Calculated properties

formula	space group	method	remark	result
YMg$_{2}$S$_{3}$	P$\bar{3}$m1	r2SCAN	-	ρλ product along the least favorable axis 219 ×10⁻¹⁶ Ω m²
Mn$_{3}$CP	Cmcm	r2SCAN	-	Mn 3d electron count per atom (filled states) 5.7; normalized first moment of the occupied Mn 3d projected density of states about E$_{F}$ -2.81 eV; C 2p electron count per atom (filled states) 3.5; normalized first moment of the occupied C 2p projected density of states about E$_{F}$ -4.84 eV; P 3p electron count per atom (filled states) 3.9; normalized first moment of the occupied P 3p projected density of states about E$_{F}$ -5.13 eV
Hf$_{5}$MoZn$_{4}$	P4/mmm	r2SCAN	-	unscreened free-electron (Drude) plasma energy 3.13 eV; minimum unscreened plasma energy over polarizations 1.81 eV; lowest plasmon energy 16.40 eV; fraction of incident sunlight absorbed by an opaque specimen 45 %; light transmittance τ$_{v}$ of a 10 nm layer 21 %; hyperbolic bandwidth 0.00 eV
Pd8Si2Sb	C2/m	r2SCAN	-	lightness (L*) 78; CIELAB a* -1; b* (CIELAB color) 4; C* (CIELAB color) 4
LaFe$_{2}$Al$_{3}$	Cmcm	r2SCAN	-	volumetric mass density 5.10 g/cm³
LaYSe$_{3}$	Pnma	r²SCAN+rVV10 shifted to the HSE06 gap	-	calculated absorption onset relative to the band gap 0.79 eV; direct absorption onset at α = 10 μm⁻¹ 2.68 eV; direct-transition absorption coefficient α(589 nm) 1.4 per μm; maximum theoretical PV efficiency for a 0.5-micrometer-thick absorber (direct absorption only) 15.6 %
CrMgRu₂	P4/mmm	r2SCAN	-	bare plasma frequency ω$_{pl}$ 4.42 eV; r.m.s. Fermi speed 3.73 ×10⁵ m/s; resistivity–mean free path product (ρλ) 10.6 ×10⁻¹⁶ Ω m²; smallest intraband plasma frequency 2.02 eV; Drude plasma energy (maximum over directions) 5.22 eV; electrical resistivity times electron mean free path (ρ·λ) for transport along the best axis 7.57 ×10⁻¹⁶ Ω m²
AgNb$_{3}$S$_{6}$	P6$_{3}$/mcm	r2SCAN	-	shear modulus μ 27.7 GPa; E-modulus 72.5 GPa; Poisson ratio 0.31; volumetric mass density 4.83 g/cm³; K 52.6 GPa; A$_{U}$ 4.8
Ta2FeCo	Amm2	r2SCAN	-	shortest Ta–Fe bond length 2.53 Å; shortest Ta–Co bond length 2.54 Å
Sc$_{4}$Zr$_{3}$O$_{12}$	P$\bar{1}$	r2SCAN	-	Sc 3d electron count per atom (filled states) 1.2; band center ε_3d − E$_{VBM}$ of occupied Sc states -2.42 eV; Zr 4d electron count per atom (filled states) 1.7; band center ε_4d − E$_{VBM}$ of occupied Zr states -3.02 eV; O 2p electron count per atom (filled states) 5.0; band center ε_2p − E$_{VBM}$ of occupied O states -1.95 eV
Ni$_{3}$InSnSe$_{2}$	R$\bar{3}$m	r2SCAN	-	DOS(E$_{F}$) (with SOC) 0.50 per eV per atom
TiRuIrGa	F$\bar{4}$3m	r2SCAN	-	band gap pressure coefficient 1.7 meV/GPa; calculated band gap volume deformation potential -0.43 eV; calculated direct-gap volume deformation potential a$_{V}$ -0.69 eV; K 248 GPa
Zr6ZnSn2	P-62m	r2SCAN	-	mean atomic volume 22.2 Å³/atom
Pm(SeO$_{3}$)Cl	Pnma	HSE06	4f levels left out	calculated smallest direct gap 6.10 eV
K$_{2}$As	R$\bar{3}$m	r²SCAN+rVV10	-	hole effective mass m$_{h}$* in the (001) plane 3.4 m₀; m$_{h}$* along c 2.6 m₀
Ca2AgAu4Ge3	P-4m2	r2SCAN	-	PDOS(E$_{F}$) of calcium 3d orbitals per eV per atom of Ca 0.29; PDOS(E$_{F}$) of silver 4d orbitals per eV per atom of Ag 0.064; PDOS(E$_{F}$) of gold 5d orbitals per eV per atom of Au 0.11; PDOS(E$_{F}$) of germanium 4s orbitals per eV per atom of Ge 0.044; PDOS(E$_{F}$) of germanium 4p orbitals per eV per atom of Ge 0.55